Relaxed structures from a DFT study of the etch step (*O)3Si(OSi(CH3)3) + HF(g) → (*O)2SiF(OSi(CH3)3) + *OH (HF breaking the Si-O back bond) on amorphous SiO2 with 2.1 OSiMe3 and 2.1 OH per nm²

They can include metastable forms, forms that only their symmetry keeps from distorting, and reference structures, such as a clean host or a free molecule. Many lattices were held, and may come from another functional. Learned potentials proposed many of the starting structures, and made any amorphous part.

A slab (9 C, 1 F, 37 H, 60 O and 32 Si atoms), relaxed in r2SCAN+rVV10 with the first 34 atoms held:
139
Lattice="12.0481 0 0 -0.1842 12.0409 0 0 0 27.5" pbc="T T F"
H 6.495 8.504 6
H 1.397 2.37 6.221
H 5.891 4.253 6.189
H 11.44 11.547 6.235
O 0.269 11.591 6.618
O 0.771 2.226 6.933
O 8.161 3.645 7.092
H 10.633 4.226 7.212
Si 6.606 3.958 7.436
Si 6.571 8.685 7.449
Si 0.771 0.764 7.654
O 7.192 10.182 7.743
H 2.94 4.14 7.884
Si 9.444 3.98 8.027
O 5.941 2.668 8.148
O 7.549 7.546 8.092
O 5.076 8.57 8.086
O 2.237 0.405 8.21
O 6.488 5.182 8.481
O 9.145 0.083 8.704
O 11.695 0.874 8.784
O 9.067 5.368 8.81
O 3.884 10.753 8.875
O 9.703 2.679 8.951
Si 7.654 6.183 8.968
Si 7.948 10.878 9
Si 3.326 0.06 9.347
Si 10.2 1.178 9.301
Si 4.285 9.267 9.312
O 8.806 9.659 9.647
O 2.968 8.441 9.835
O 6.863 11.426 10.101
O 5.329 9.28 10.562
O 2.308 11.819 10.685
Si 2.98 4.28 9.336
O 2.892 5.869 9.504
O 4.461 1.171 9.655
Si 5.344 2.524 9.656
O 4.371 3.763 9.98
O 1.796 3.517 10.145
O 7.381 6.406 10.552
Si 2.897 7.027 10.601
O 6.514 2.611 10.783
O 10.301 1.063 10.907
Si 9.196 9.502 11.211
O 1.535 6.953 11.437
O 11.684 3.225 11.488
O 4.26 6.966 11.49
O 10.643 10.118 11.484
Si 1.258 3.274 11.661
O 9.069 7.984 11.689
Si 7.07 11.47 11.707
O 9.002 3.165 11.753
Si 10.405 2.334 11.912
H 10.951 5.294 11.913
Si 5.035 8.347 11.888
Si 7.567 2.427 11.993
Si 7.76 7.074 11.978
Si 1.982 0.25 12.147
O 7.9 0.848 12.099
O 8.133 10.335 12.107
O 1.924 1.893 12.24
O 0.298 11.8 12.437
O 11.318 5.98 12.478
O 6.476 7.952 12.498
O 1.56 4.581 12.599
Si 0.87 6.085 12.635
O 5.801 11.263 12.688
O 3.99 9.129 12.837
Si 11.293 10.664 12.859
O 8.17 6.072 13.167
O 2.738 11.52 13.227
O 10.662 1.887 13.426
O 7.033 2.803 13.475
O -0.065 9.365 13.505
Si 3.312 10.146 13.899
O 10.186 11.348 13.855
O 1.15 6.976 13.962
Si 5.869 11.226 14.34
H 7.943 10.378 14.433
Si 10.209 0.8 14.531
H 4.235 3.237 14.5
Si 0.833 8.478 14.511
H 5.016 4.819 14.655
O 2.198 9.326 14.73
Si 7.233 1.895 14.828
Si 8.47 6.319 14.764
O 6.135 0.709 14.854
O 8.674 1.159 14.927
O 7.081 10.273 14.859
O 4.495 10.603 14.902
O 9.855 7.163 14.974
C 4.468 4.044 15.202
H 7.068 8.051 15.195
O 7.223 7.125 15.429
H 3.517 4.479 15.528
O 8.695 4.924 15.53
H 7.978 4.302 15.737
O 11.15 0.89 15.81
O 0.019 8.315 15.893
O 6.939 2.875 16.077
Si 10.811 7.358 16.271
Si 5.448 3.435 16.661
F 11.408 5.949 16.684
H 4.344 1.224 16.824
H 6.371 5.631 17.32
H 0.409 10.779 17.427
H 1.526 0.24 17.526
Si 11.142 0.697 17.463
C 4.596 2.027 17.522
O 10.036 8.006 17.505
H 9.431 10.787 17.47
H 8.702 0.258 17.618
C 5.855 4.812 17.831
H -0.035 2.97 17.91
H 10.252 2.959 17.891
H 6.997 7.905 17.938
C 0.44 11.774 17.884
C 9.429 11.781 17.931
H 3.667 2.374 17.986
C 11.133 2.395 18.214
H 5.224 1.603 18.311
H 4.936 5.222 18.262
H 8.832 5.304 18.257
H 7.549 9.427 18.648
H 6.486 4.465 18.654
C 7.526 8.342 18.789
Si 9.244 7.65 18.923
H 0.542 11.639 18.965
H 9.373 11.64 19.015
C 9.244 5.803 19.14
H 11.12 2.35 19.308
H 10.261 5.424 19.282
H 6.945 8.133 19.693
H 8.647 5.505 20.008
H 10.25 9.557 20.137
H 11.225 8.097 20.337
C 10.199 8.475 20.291
H 9.733 8.298 21.265

A slab (9 C, 1 F, 37 H, 60 O and 32 Si atoms), relaxed in r2SCAN+rVV10 with the first 34 atoms held:
139
Lattice="12.0481 0 0 -0.1842 12.0409 0 0 0 27.5" pbc="T T F"
H 6.495 8.504 6
H 1.397 2.37 6.221
H 5.891 4.253 6.189
H 11.44 11.547 6.235
O 0.269 11.591 6.618
O 0.771 2.226 6.933
O 8.161 3.645 7.092
H 10.633 4.226 7.212
Si 6.606 3.958 7.436
Si 6.571 8.685 7.449
Si 0.771 0.764 7.654
O 7.192 10.182 7.743
H 2.94 4.14 7.884
Si 9.444 3.98 8.027
O 5.941 2.668 8.148
O 7.549 7.546 8.092
O 5.076 8.57 8.086
O 2.237 0.405 8.21
O 6.488 5.182 8.481
O 9.145 0.083 8.704
O 11.695 0.874 8.784
O 9.067 5.368 8.81
O 3.884 10.753 8.875
O 9.703 2.679 8.951
Si 7.654 6.183 8.968
Si 7.948 10.878 9
Si 3.326 0.06 9.347
Si 10.2 1.178 9.301
Si 4.285 9.267 9.312
O 8.806 9.659 9.647
O 2.968 8.441 9.835
O 6.863 11.426 10.101
O 5.329 9.28 10.562
O 2.308 11.819 10.685
Si 3.004 4.289 9.33
O 2.966 5.882 9.467
O 4.461 1.167 9.652
Si 5.347 2.517 9.654
O 4.386 3.76 9.983
O 1.816 3.557 10.15
O 7.379 6.424 10.552
Si 2.9 7.02 10.581
O 6.512 2.586 10.779
O 10.274 1.056 10.909
Si 9.197 9.503 11.212
O 1.501 6.912 11.346
O 11.697 3.171 11.417
O 4.235 6.978 11.515
O 10.647 10.105 11.506
Si 1.243 3.284 11.645
O 8.986 3.17 11.721
O 9.086 7.975 11.71
Si 7.069 11.469 11.708
Si 10.397 2.361 11.883
Si 5.02 8.359 11.893
Si 7.569 2.422 11.986
Si 7.743 7.078 11.983
Si 1.985 0.27 12.144
O 7.894 0.841 12.121
O 8.128 10.325 12.103
O 1.933 1.909 12.228
O 11.304 5.916 12.401
H 10.722 6.686 12.383
O 0.305 11.803 12.447
O 6.467 7.965 12.498
O 1.496 4.587 12.607
Si 0.845 6.097 12.585
O 5.799 11.253 12.688
O 3.979 9.149 12.839
Si 11.279 10.692 12.878
O 8.154 6.089 13.182
O 2.747 11.552 13.23
O 10.641 1.939 13.411
O 7.037 2.819 13.462
O -0.112 9.395 13.575
O 10.161 11.398 13.843
O 1.209 7.036 13.864
Si 3.315 10.178 13.899
H 4.355 3.482 14.233
Si 5.875 11.24 14.339
Si 10.202 0.858 14.519
H 5.185 5.02 14.517
Si 0.855 8.488 14.501
H 7.967 10.436 14.488
O 2.191 9.373 14.738
O 6.142 0.726 14.839
Si 7.224 1.926 14.824
Si 8.457 6.328 14.782
O 9.885 7.119 14.947
O 7.09 10.295 14.87
O 4.502 10.618 14.905
O 8.675 1.211 14.959
C 4.56 4.252 14.984
H 3.602 4.716 15.245
H 7.104 8.106 15.211
O 7.25 7.18 15.449
O 8.665 4.937 15.555
O 11.169 0.942 15.784
H 7.947 4.32 15.777
O 0.074 8.181 15.882
F 11.734 5.615 16
O 6.875 2.914 16.055
Si 11.003 7.019 16.122
H 4.106 1.411 16.505
Si 5.366 3.549 16.505
H 10.186 10.112 16.582
H 1.068 10.986 16.839
C 4.337 2.186 17.24
H 8.878 11.147 17.181
Si 11.26 0.264 17.301
H 6.369 5.652 17.344
C 9.918 10.848 17.348
H 1.664 0.57 17.406
C 0.789 11.774 17.547
H 3.391 2.6 17.605
O 10.383 7.176 17.581
C 5.733 4.864 17.756
H 4.841 1.709 18.087
H 4.8 5.334 18.085
H 9.72 1.897 18.326
H 9.961 10.331 18.312
H 11.39 2.463 18.421
H 9.194 4.521 18.389
C 10.751 1.58 18.512
H 0.291 4.945 18.498
H 6.226 4.443 18.637
H 0.948 11.379 18.555
Si 10.5 6.487 19.089
C 9.152 5.22 19.231
H 8.171 5.701 19.212
H 0.93 6.455 19.16
C 0.135 5.709 19.264
H 10.811 1.226 19.546
H 9.231 4.644 20.158
H 0.248 5.235 20.244
H 9.304 8.362 20.166
H 11.054 8.623 20.21
C 10.268 7.868 20.314
H 10.298 7.495 21.343

A slab (9 C, 1 F, 37 H, 60 O and 32 Si atoms), relaxed in r2SCAN+rVV10 with the first 34 atoms held:
139
Lattice="12.0481 0 0 -0.1842 12.0409 0 0 0 27.5" pbc="T T F"
H 6.495 8.504 6
H 1.397 2.37 6.221
H 5.891 4.253 6.189
H 11.44 11.547 6.236
O 0.269 11.59 6.618
O 0.771 2.226 6.933
O 8.161 3.645 7.092
H 10.634 4.226 7.212
Si 6.606 3.958 7.436
Si 6.571 8.685 7.449
Si 0.771 0.764 7.654
O 7.192 10.182 7.744
H 2.94 4.14 7.884
Si 9.444 3.98 8.027
O 5.941 2.668 8.148
O 7.549 7.546 8.092
O 5.076 8.57 8.086
O 2.237 0.405 8.21
O 6.488 5.182 8.481
O 9.145 0.083 8.704
O 11.695 0.874 8.784
O 9.067 5.368 8.81
O 3.884 10.753 8.875
O 9.703 2.679 8.951
Si 7.654 6.183 8.968
Si 7.948 10.878 9
Si 3.326 0.06 9.346
Si 10.2 1.178 9.301
Si 4.285 9.267 9.312
O 8.806 9.659 9.647
O 2.968 8.441 9.835
O 6.863 11.426 10.101
O 5.329 9.28 10.562
O 2.308 11.819 10.685
Si 2.986 4.283 9.336
O 2.894 5.872 9.504
O 4.458 1.173 9.655
Si 5.343 2.525 9.656
O 4.381 3.772 9.976
O 1.813 3.518 10.15
O 7.388 6.422 10.554
Si 2.901 7.028 10.601
O 6.505 2.601 10.789
O 10.268 1.05 10.908
Si 9.202 9.504 11.207
O 11.694 3.156 11.435
O 1.545 6.968 11.445
O 4.268 6.965 11.487
O 10.654 10.11 11.475
Si 1.242 3.269 11.651
O 9.098 7.976 11.708
Si 7.067 11.461 11.709
O 8.985 3.157 11.752
Si 10.396 2.341 11.897
Si 5.034 8.349 11.886
Si 7.559 2.419 11.998
Si 7.756 7.079 11.983
Si 1.993 0.26 12.148
O 7.882 0.838 12.116
O 8.137 10.326 12.103
O 1.935 1.899 12.245
O 11.311 5.913 12.356
H 10.728 6.682 12.367
O 0.314 11.79 12.444
O 6.482 7.969 12.494
O 1.497 4.582 12.6
Si 0.842 6.092 12.617
O 5.803 11.238 12.695
O 3.985 9.124 12.834
Si 11.304 10.658 12.852
O 8.167 6.096 13.187
O 2.753 11.529 13.227
O 10.655 1.891 13.415
O 7.023 2.8 13.482
O -0.08 9.339 13.492
O 10.196 11.34 13.845
Si 3.313 10.148 13.893
O 1.137 6.969 13.96
Si 5.87 11.216 14.345
Si 10.21 0.796 14.509
Si 0.835 8.472 14.507
H 7.962 10.419 14.501
O 2.191 9.334 14.72
Si 7.235 1.881 14.821
Si 8.444 6.356 14.788
O 6.133 0.697 14.866
O 8.668 1.126 14.904
O 7.084 10.267 14.874
O 4.497 10.586 14.905
O 9.87 7.152 14.961
H 7.095 8.144 15.194
H 4.147 3.848 15.342
O 7.231 7.216 15.436
H 3.927 2.112 15.617
O 8.629 4.976 15.585
O 11.133 0.878 15.806
H 7.91 4.343 15.753
O 0.024 8.315 15.892
O 6.983 2.85 16.085
C 4.109 3.07 16.112
Si 10.821 7.351 16.267
H 3.243 3.287 16.747
F 11.418 5.94 16.676
Si 5.666 3.04 17.125
H 6.032 5.483 17.262
H 8.515 11.899 17.436
Si 10.943 0.911 17.459
H 9.39 2.827 17.519
O 10.039 7.99 17.499
H 11.059 3.387 17.568
H 9.78 10.673 17.619
H 5.56 0.659 17.784
H 1.318 1.202 17.846
H 0.691 11.531 17.826
C 10.38 2.613 17.939
C 9.474 11.681 17.919
C 5.949 4.66 17.98
H 7.028 7.707 18.053
C 0.559 0.481 18.165
C 5.699 1.609 18.308
H 9.052 5.28 18.434
H 6.864 4.645 18.579
H 7.511 9.32 18.586
H 5.116 4.891 18.651
H 6.655 1.568 18.84
C 7.556 8.256 18.837
H 10.309 2.722 19.026
Si 9.315 7.68 18.963
H 9.299 11.669 19
H 4.905 1.694 19.056
H 0.541 0.472 19.258
C 9.437 5.852 19.283
H 10.478 5.551 19.426
H 7.019 8.108 19.779
H 10.268 9.698 20.044
H 8.876 5.562 20.177
H 11.296 8.287 20.312
C 10.258 8.627 20.258
H 9.81 8.487 21.247
